Calculated properties

ferroelectric orthorhombic hafnium oxide, vacancy–vacancy defect pair (V(O)–V(O)), charge +1, spin 1/2, on the O site with 3 Hf at a mean 2.10 Å and the O site with 4 Hf at a mean 2.18 Å, about C1 symmetry, nucleus: Hf with 6 O at 2.10 to 2.21 Å, with the most spin by HSE (remark: the electron may be partly the host's own) -> net spin on the atom (in its Voronoi cell) 0.214 electrons, net s spin on the atom (in its PAW sphere) 0.005 electrons, net p spin on the atom (in its PAW sphere) 0.007 electrons, net d spin on the atom (in its PAW sphere) 0.065 electrons
4H-silicon carbide, Ni on the Si site, 4H polytype, charge -2, spin 1, on the hexagonal site of Si, about C3v symmetry, nucleus: C with 3 Si at 1.81 Å and 1 Ni at 2.03 Å, 2.03 Å from the atom with the most spin by r2SCAN on HSE06 geometries -> net spin on the atom (in its Voronoi cell) 0.029 electrons
diamond cubic Si (Fd-3m), Al on Si's site next to interstitial Fe, charge 0, spin 3/2, about Cs symmetry, nucleus: Si with 3 Si at 2.34 to 2.35 Å, 1 Al at 2.47 Å and 1 Fe at 2.76 Å, 2.76 Å from the atom with the most spin, mean of 2 alike by r2SCAN on HSE06 geometries -> net spin on the atom (in its Voronoi cell) 0.000 electrons
beta-silicon nitride, B–H defect pair (B(Si)–H(i)), charge -1, spin 1/2, about C1 symmetry, nucleus: Si with 4 N at 1.73 to 1.76 Å, 2.63 Å from the atom with the most spin by PBEsol on HSE06 geometries (remark: this charge is never the stable one) -> net spin on the atom (in its Voronoi cell) 0.000 electrons
alpha-quartz SiO2 (P3221), Zr on Si's site next to interstitial O, charge +2, spin 1, about C1 symmetry, nucleus: Si with 4 O at 1.56 to 1.91 Å, 2.76 Å from the atom with the most spin by DD-PBE0 on HSE06 geometries -> net spin on the atom (in its Voronoi cell) 0.020 electrons